First-principles data

Crystal & Space group & Case & Method & Remark & Result \\
\hline
alpha-quartz SiO₂ & P3₂21 & Si-site Tc (Tc_Si), spin state with total moment 2 μB for defect charge +1 and 1 μB for defect charge 0 & r2SCAN + one-dimensional multiphonon theory with HSE06 coupling & the spin is unsure; other routes probably dominate; such values missed their lab check badly, and real capture can be far faster & σp(T = 300 K) for direct multiphonon capture of a hole at a defect of charge 0 1.5e-21 cm² \\
3C-SiC & F4̄3m & interstitial C (Cᵢ), spin state with total moment 1 μB for defect charge +1 and 2 μB for defect charge 0 & DD-r2SCAN + one-dimensional multiphonon theory with HSE06 coupling & a lower electronic state was found; the spin is unsure; from an extrapolated curve; other routes probably dominate; such values missed their lab check badly, and real capture can be far faster & σp(T = 300 K) for direct multiphonon capture of a hole at a defect of charge 0 2.3e-20 cm² \\
monoclinic ZrO2 & P21/c & Au on Zr's site, net spin 1 μB at charge -2 and 0 μB at charge -3, in a metastable form at charge -3 & r2SCAN + one-dimensional multiphonon theory with HSE06 coupling & the host also self-traps holes; other routes probably dominate; such values missed their lab check badly, and real capture can be far faster & σp(T = 300 K) for direct multiphonon capture of a hole at a defect of charge -3 3.8e-19 cm² \\
ferroelectric orthorhombic HfO₂ & - & Hf-site Si (Si_Hf), spin state with total moment 1 μB for defect charge -1 and 0 μB for defect charge -2 & HISS + one-dimensional multiphonon theory with HSE06 coupling & such values missed their lab check badly, and real capture can be far faster & σn (direct multiphonon, 300 K, q = -1) 5.6e-17 cm² \\
antiferrodistortive SrTiO₃ & - & Ti-site Pd (Pd_Ti), spin state with total moment 1 μB for defect charge -1 and 2 μB for defect charge -2 & DD-r2SCAN + one-dimensional multiphonon theory with HSE06 coupling & depends on the cell's size; may include a distortion of the host itself; from an extrapolated curve; such values missed their lab check badly, and real capture can be far faster & σn (direct multiphonon, 300 K, q = -1) 3.3e-16 cm² \\